Computed values

- Cu<sub>2</sub>ScAlO<sub>4</sub> (space group R-3m, No. 166), superlattice period 1 + 1: DFT-PBEsol k (193 nm) 0.917, directionally averaged long-wavelength refractive index 2.430
- tetragonal YNbO<sub>4</sub> (space group I4<sub>1</sub>/a, No. 88): DFT (r2SCAN) (remark: doubtful: two programs disagree under PBEsol) k (193 nm) 0.821